Calculated properties

## gaseous MnS, name: manganese monosulfide
binary-encounter-Bethe (BEB) theory on Hartree-Fock orbitals with an ωB97M-V threshold results
remark: not checked against measurements; its ionization threshold is unsure; Hartree-Fock's electronic state may differ from DFT's
Maxwellian EII rate coefficient at kT_e = 2 eV: 8.9e-16 m³/s
Maxwellian EII rate coefficient at kT_e = 3 eV: 5e-15 m³/s
Maxwellian EII rate coefficient at kT_e = 5 eV: 2.3e-14 m³/s
Maxwellian EII rate coefficient at kT_e = 10 eV: 8.4e-14 m³/s

## surface-fluorinated bixbyite In2O3(111) (F coverage: 3.4 atoms/nm²), reaction InCl3* → In vacancy + InCl3(g) at a top In atom (originally bonded to 3 O and 3 F), 1.78 nm² cell
r2SCAN+rVV10 results
remark: not checked against measurements; a state may be metastable
E_des(etch product): 5.78 eV

## Si(100)-2×1 with the dangling bond of every dimer atom saturated by one Cl, etch step (*Ge)(*Si)(*SiCl)SiCl + HCl(g) → (*Si)(*SiCl)SiCl2 + *GeH (HCl breaking the Si-Ge back bond; Ge in place of one of the site's Si neighbours), 1.18 nm² cell
transition-state theory on RPBE//r2SCAN+rVV10 results
remark: r2SCAN+rVV10 missed its lab check on barriers
common logarithm of the rate in s⁻¹ per empty site for crossing the barrier from the gas at 1 Torr and 25 °C: -35.4
common logarithm of the rate in s⁻¹ per empty site for crossing the barrier from the gas at 1 Torr and 250 °C: -19.0
common logarithm of the rate in s⁻¹ per empty site for crossing the barrier from the gas at 1 Torr and 600 °C: -10.1

## gaseous CHCl=CHCl, name: (Z)-1,2-dichloroethylene
ωB97M-V without VV10//ωB97X-D3(BJ) results
electric dipole moment: 1.84 D
static isotropic electronic polarizability α_iso: 8.13 Å³

## gas-phase DEA reaction AuF3 + e⁻ → AuF2 + F⁻
r2SCAN-D4//ωB97X-D3(BJ) results
remark: not checked against measurements
thermochemical reaction threshold ΔE(0 K): -1.45 eV

## 3C-SiC (F-43m, no. 216), substitutional Pd on the C site, charge +2, no free-carrier scattering, 1e20 defects/cm³
HSE06 (partly with r2SCAN force constants) + T-matrix and Boltzmann transport results
remark: the same calculation in r2SCAN missed its lab check on dopants that give free carriers; may not be converged in the phonon mesh; from a small supercell, whose images affect the defect strongly
lattice thermal conductivity at 300 K with defect scattering from the mass difference only: 207 W/m·K

## conversion of adsorbed W(CO)6 and adsorbed oxygen into adsorbed W(CO)5 and adsorbed CO2 on W(110)
r2SCAN+rVV10//rev-vdW-DF2 results
remark: this method puts whole depositions too far uphill
Δ_rE for separately adsorbed species: -4.94 eV

## hydroxylated α-Al2O3(0001), with 15.3 bridging OH per nm², band of the C-H stretch of CH bonded to two C and Hf (the higher in wavenumber of 2 such; 4 modes per cell) at the reacting site after the step O-H* + Hf(MeCp)2Me(OMe) → O-Hf(MeCp)2(OMe)* + CH4, 1.4 nm² cell
r2SCAN+rVV10 results
remark: the product may have lower forms
average interatomic distance in the bonds that stretch: 1.080 Å
longitudinal Cartesian force constant between the bonded atoms: 33.5 eV/Å²